Computed values

HSE06 gives CaRh<sub>2</sub>Ge<sub>2</sub> (#139) a calculated electronic band gap of 0.00 eV.